{"formula": "NbW2S3Se3", "sg": "P3m1", "case": "neutral V_W (site 2 of 2), periodic cell with 36 atoms", "xc": "DFT-LDA", "remark": "doubtful: the cells may differ in a second way, such as a distortion that only some of them made, so their differences needn't come from the stated change", "density of electronic states g(E) within roughly 0.4 eV on either side of the Fermi level [states/eV per atom]": 0.455}
{"formula": "Ca2MgPt4Si3", "sg": "P-4m2", "xc": "DFT (PBEsol)", "density of electronic states g(E) within roughly 0.4 eV on either side of the Fermi level [states/eV per atom]": 0.515}
{"formula": "TaNb6C3N4", "sg": "Cm", "case": "neutral V_Nb (site 4 of 6), periodic cell with 42 atoms", "xc": "r2SCAN+SOC", "density of electronic states g(E) within roughly 0.4 eV on either side of the Fermi level [states/eV per atom]": 0.376}
{"formula": "Ta4AlC3", "sg": "P6_3/mmc", "case": "La_Ta (6-fold site), doped with 12.5% lanthanum", "xc": "optB88-vdW", "density of electronic states g(E) within roughly 0.4 eV on either side of the Fermi level [states/eV per atom]": 0.280}
{"formula": "Zr5P2Se4", "sg": "C2/m", "case": "neutral P-on-Zr antisite (site 3 of 3), 33-atom cell", "xc": "HISS", "density of electronic states g(E) within roughly 0.4 eV on either side of the Fermi level [states/eV per atom]": 0.245}
{"formula": "LaAu2ZnAl", "sg": "F222", "xc": "SOGGA", "density of electronic states g(E) within roughly 0.4 eV on either side of the Fermi level [states/eV per atom]": 0.618}
{"formula": "YSc2Rh3", "sg": "P4/mmm", "xc": "vdW-DF3-opt2", "density of electronic states g(E) within roughly 0.4 eV on either side of the Fermi level [states/eV per atom]": 0.469}
{"formula": "Y4GeBi2Te", "sg": "P2/m", "case": "neutral Bi_Te, periodic cell with 32 atoms", "xc": "DFT (r2SCAN)", "density of electronic states g(E) within roughly 0.4 eV on either side of the Fermi level [states/eV per atom]": 0.197}
{"formula": "YNiSi", "sg": "I4_1md", "case": "neutral V_Ni, periodic cell with 30 atoms", "xc": "BEEF-vdW", "density of electronic states g(E) within roughly 0.4 eV on either side of the Fermi level [states/eV per atom]": 0.718}
{"formula": "Mo3Ge4Si2", "sg": "C2/m", "case": "As_Ge (next to 3 Ge, 5 Mo and 2 Si), 1 of 12 replaced", "xc": "r2SCAN+SOC", "density of electronic states g(E) within roughly 0.4 eV on either side of the Fermi level [states/eV per atom]": 0.186}
{"formula": "PdCu5Zn6", "sg": "Cmmm", "xc": "r2SCAN+D3(BJ)", "density of electronic states g(E) within roughly 0.4 eV on either side of the Fermi level [states/eV per atom]": 0.261}
{"formula": "VMoS2Te2", "sg": "Cm", "xc": "TM", "density of electronic states g(E) within roughly 0.4 eV on either side of the Fermi level [states/eV per atom]": 0.299, "spin polarization ratio near the Fermi energy [%]": -34.25, "highest spin moment of any atom [μ_B]": 0.759}